DFT results

[HSE06 hybrid DFT] orthorhombic MnSiGe (No. 42) (remark: doubtful: it includes the strain energy of another functional's geometry): ΔH_mix relative to MnSi2 (I4/mmm) and MnGe2 (I4/mmm) = 90.52 meV/atom